First-principles data

monoclinic ZrO₂ [P2₁/c], Zr-site Ti neighboring O-site C, charge state +4, 3-fold coordinated O site, C1 symmetry
functional: r2SCAN
remark: the structure may be metastable in r2SCAN
interatomic distance d_C–O from the defect C, averaged over 2 adjacent O atoms: 1.281 Å
net spin magnetic moment: 0 μB

alpha-Al2O3 [R-3c], C on O's site next to Zn on Al's site, charge +2, C1 symmetry
functional: HSE06 at r2SCAN's lattice
interatomic distance d_C–O from the defect C, averaged over 2 adjacent O atoms: 1.414 Å

α-quartz SiO2 [P3221], C on Si's site next to interstitial Cu, charge 0, C1 symmetry
functional: RPBE at r2SCAN's lattice
interatomic distance d_C–O from the defect C, averaged over 2 adjacent O atoms: 1.296 Å

polar orthorhombic HfO₂ [Pca2₁], O-site C, charge state +2, 4-fold coordinated O site, C1 symmetry
functional: PBEsol at r2SCAN's lattice
interatomic distance d_C–O from the defect C, averaged over 2 adjacent O atoms: 1.484 Å